DFT results

Task: estimate the r2SCAN+rVV10 result for a sheet of MoO3-II (space group P21/m) (3 layers).
Answer: calculated bandgap 2.00 eV
As measured, bulk MoO3 (Pnma) has a band gap of 2.9 eV (crystalline).

Q: What does DFT (PBEsol) give for a (100)-oriented surface of NaBiSSe (space group Pmn2_1) (t_film = 4.2 Å)?
A: The E_vac − E_VBM is 4.37 eV.

Task: estimate the PBE+D3(BJ) result for a two-dimensional (2D) nanosheet of GaAsP2 (space group Cm) (layer number N = 1).
Answer: energy of cleavage 0.81 J/m²

Q: What does DFT (PBE) give for the (100) surface of ScNi2Si2 (space group I4/mmm) (5.7 Å film)?
A: The E_surf is 1.89 J/m².

Task: estimate the DFT (PBE) result for the (001) surface of LaAsO3 (space group P21/m) (18.2 Å film).
Answer: E_surf 0.44 J/m²

Task: estimate the WC result for Tl2SnCl6 (space group Fm-3m).
Answer: formation energy from the elements -1.03 eV/atom

Q: What does r2SCAN meta-GGA give for a sheet of Cr2AsPS8?
A: The mean nearest-neighbour distance is 2.155 Å, the thickness between the outermost atoms is 3.696 Å, the unit cell dimension a is 7.305 Å, the b-axis lattice constant is 11.08 Å, the avg. distance from P to its 4 NNs is 2.053 Å and the avg. distance from As to its 4 NNs is 2.177 Å.

Task: estimate the r2SCAN+rVV10 result for substitutional Pt on the Ni site (site 1 of 2) in Ni3Fe (space group I4/mmm) (site fraction 1/24).
Answer: average DOS within approximately ±0.4 eV of the Fermi level 0.745 states/eV per atom, spin polarization near EF -62.77 %, M_tot per cell 40.09 Bohr magnetons and maximum spin magnetic moment on a single atom 3.095 Bohr magnetons

Q: What does GFN1-xTB (tight binding) give for AlGa3SbAs3 (space group R3m)?
A: The longitudinal wave velocity of the polycrystalline aggregate is 4.282 km s⁻¹, the transverse elastic wave velocity in the polycrystal is 2.200 km s⁻¹ and the elastic-constant Debye temperature TD is 252.2 K.

Task: estimate the DFT (PBEsol) result for Ta6Fe7 mu phase.
Answer: unit cell dimension a 4.798 Å, cell length c 26.44 Å, volumetric mass density 13.96 g/cm3, mean nearest-neighbour distance 2.541 Å and avg. distance from Ta to its 14 NNs 2.845 Å
In the lab, it shows a = 4.911, c = 26.98 Å (Fe7W6 type, X-ray diffraction).

Task: estimate the DFT (PBEsol) result for P substituting for S (next to 2 Hg and 2 Mn) in MnHg2S3 (space group I-4m2) (1 in 12).
Answer: unit cell dimension a 4.055 Å, cell length c 16.77 Å, average distance from the dopant site to its 4 nearest neighbors 2.373 Å and relative change in volume per atom -1.252 %

Q: What does DFT (PBEsol) give for Pb4Zr2HfTiO12 (space group Amm2)?
A: The CBM effective mass is 0.31 mₑ.

Task: estimate the PET-MAD-S 1.6+D3(BJ) (machine-learned potential) result for a (110)-oriented surface of SrCaSbI (space group P4/mmm) (t_film = 6.6 Å).
Answer: E_surf 0.35 J/m²

Task: estimate the SCAN result for Sr2Ba2IrRhO8 (space group Amm2) (remark: doubtful: it includes the strain energy of another functional's geometry).
Answer: formation energy from the elements -2.20 eV/atom

Q: What does r2SCAN meta-GGA give for a (001)-oriented surface of NaBiF6 (space group Fm-3m) (t_film = 13.0 Å)?
A: The mean nearest-neighbour distance is 2.034 Å, the slab thickness between the outermost nuclei is 12.62 Å and the minimum distance between any two atoms is 1.983 Å.

Q: What does DFT (PBEsol) give for a (010)-oriented surface of TaNb (space group Cmmm) (t_film = 7.0 Å)?
A: The calculated bandgap is 0.00 eV.

Q: What does DFT (PBEsol) give for AlGa7C2O8 (space group P1)?
A: The avg. distance from Ga to its 4 NNs is 1.908 Å.

Q: What does PBE+D3 give for Bi3SbSe3Te3 (space group Cm)?
A: The average volume per atom is 31.7 Å^3/atom.

Q: What does DFT (PBE) give for a two-dimensional (2D) nanosheet of HfZrNbTe6 (space group Cm) (layer number N = 1) (remark: doubtful: it includes the strain energy of another functional's geometry)?
A: The formation energy from the elements is -0.68 eV/atom.

Task: estimate the SevenNet-0 (machine-learned potential) result for the neutral Mg vacancy in SrMgSe2 (space group R-3m) (in-plane biaxial strain of -1.5%, (0001) orientation (pseudocubic {111}), 28-atom simulation cell, elemental phases as reference).
Answer: formation enthalpy 4.07 eV

Task: estimate the DFT (PBEsol) result for AlGa3F12 (space group Im-3m).
Answer: CBM effective mass 0.44 mₑ

Task: estimate the HSE06@PBE result for Cd3Zn2S4Te (space group Cm).
Answer: calculated largest gap near EF 1.249 eV and calculated energy separation between the highest filled and lowest empty states 1.249 eV

Task: estimate the DFT (PBEsol) result for a (100)-oriented surface of alpha-WO3 (space group P4/ncc) (t_film = 10.5 Å).
Answer: mean nearest-neighbour distance 1.782 Å, slab thickness between the outermost nuclei 10.50 Å and minimum distance between any two atoms 1.699 Å

Q: What does DFT (PBE) give for Ga2Al2NP3 (space group Cm)?
A: The average volume per atom is 17.9 Å^3/atom.

Task: estimate the RPBE result for a (100)-oriented surface of SnSi2Ge3 (space group I-4m2) (d_slab = 6.1 Å, hydrogen termination).
Answer: E_vac − E_VBM 4.37 eV

Task: estimate the DFT (PBE) result for a (100)-oriented surface of CoAsP (space group P2_1) (t_film = 15.6 Å).
Answer: work function 4.97 eV

Task: estimate the PBE0@PBE result for Hf3ZrO8 (space group Amm2).
Answer: calculated largest gap near EF 7.101 eV and calculated energy separation between the highest filled and lowest empty states 7.101 eV

Q: What does TPSS give for a neutral H interstitial in Pd (supercell size: 27 atoms) (remark: doubtful)?
A: The average DOS within approximately ±0.4 eV of the Fermi level is 1.464 states/eV per atom.

Task: estimate the rVV10 result for β-InSe (remark: doubtful: it includes the strain energy of another functional's geometry).
Answer: formation energy from the elements -0.47 eV/atom
In experiments on InSe (phase not stated), the formation enthalpy is -118 kJ/mol (298.15 K).

Task: estimate the DFT-LDA result for HgZn3S2Se2 (space group Amm2).
Answer: Voigt–Reuss–Hill shear modulus 20.24 GPa and Young's modulus E in the Hill approximation 55.59 GPa

Task: estimate the r2SCAN+D4 result for CdHgSTe (space group P3m1).
Answer: calculated bandgap 0.00 eV

Q: What does MACE-MPA-0 (machine-learned potential) give for a (11-20)-oriented surface of Nb4CNS2 (space group P-3m1) (t_film = 5.0 Å)?
A: The E_surf is 1.54 J/m².